Computed values

triclinic Rb2HgU3Se8 in P1, #1 by r2SCAN+rVV10 → field gradient Vzz (Hg) 11.4 ×10²¹ V/m², field gradient's asymmetry (Hg) 0.83, quadrupole coupling size (Hg) 107 MHz, highest NQR line (Hg) 59.2 MHz
AuSe2O5 in C2/c by r2SCAN+rVV10 → field gradient Vzz (Au) 20.1 ×10²¹ V/m², field gradient's asymmetry (Au) 0.12, quadrupole coupling size (Au) 265 MHz, highest NQR line (Au) 133 MHz
Ba6RhPd2Au in R3 by DFT (r2SCAN) → field gradient Vzz (Rh) -1.46 ×10²¹ V/m², field gradient's asymmetry (Rh) 0.00, field gradient Vzz (Au) -7.80 ×10²¹ V/m², field gradient's asymmetry (Au) 0.00, quadrupole coupling size (Au) 103 MHz, highest NQR line (Au) 51.6 MHz
monoclinic Sr2AuGaN in P21/m, #11 by DFT (r2SCAN) → field gradient Vzz (Au) 30.8 ×10²¹ V/m², field gradient's asymmetry (Au) 0.34, quadrupole coupling size (Au) 407 MHz, highest NQR line (Au) 208 MHz
tetragonal Pt2MnAl in P4/mmm, #123 by DFT (r2SCAN) → field gradient Vzz (Pt) 9.29 ×10²¹ V/m², field gradient's asymmetry (Pt) 0.00
orthorhombic HfTiIr2 in Cmcm, #63 by DFT (r2SCAN) → field gradient Vzz (Hf) -4.39 ×10²¹ V/m², field gradient's asymmetry (Hf) 0.78, quadrupole coupling size (Hf) 358 MHz, highest NQR line (Hf) 71.7 MHz
hexagonal La6AgIn2 in P-62m, #189 by DFT (r2SCAN) → field gradient Vzz (Ag) 11.9 ×10²¹ V/m², field gradient's asymmetry (Ag) 0.12, field gradient Vzz (In) 17.4 ×10²¹ V/m², field gradient's asymmetry (In) 0.07, quadrupole coupling size (In) 324 MHz, highest NQR line (In) 54.0 MHz
rhombohedral Sc4P2Se in R-3m, #166 by DFT (r2SCAN) → field gradient Vzz (P) 0.53 ×10²¹ V/m², field gradient's asymmetry (P) 0.00, field gradient Vzz (Se) 2.40 ×10²¹ V/m², field gradient's asymmetry (Se) 0.00
Y3Ir2Al3 in Pnma by DFT (r2SCAN) → field gradient Vzz (Ir) -13.3 ×10²¹ V/m², field gradient's asymmetry (Ir) 0.88, quadrupole coupling size (Ir) 262 MHz, highest NQR line (Ir) 147 MHz
tetragonal TiFeIr2 in P4/mmm, #123 by DFT (r2SCAN) → field gradient Vzz (Ir) 16.7 ×10²¹ V/m², field gradient's asymmetry (Ir) 0.47, quadrupole coupling size (Ir) 329 MHz, highest NQR line (Ir) 170 MHz
orthorhombic Y2AuIn in Amm2, #38 by DFT (r2SCAN) → field gradient Vzz (Au) 24.6 ×10²¹ V/m², field gradient's asymmetry (Au) 0.20, quadrupole coupling size (Au) 325 MHz, highest NQR line (Au) 164 MHz
triclinic KHg2InBr8 in P-1, #2 by r2SCAN+rVV10 → field gradient Vzz (Hg) -33.6 ×10²¹ V/m², field gradient's asymmetry (Hg) 0.61